InCl3/Si(100)-(2×1)-H (one H bonded to each dimer atom), molecular adsorbate, areal density 0.85 nm⁻²
functional: r²SCAN+rVV10
remark: at best metastable, as a reacted form is lower in r2SCAN+rVV10
shortest bond length between an In atom of the adsorbate and an H atom of the surface: 2.00 Å
largest-magnitude change in In-Cl bond length on adsorption (signed): 0.034 Å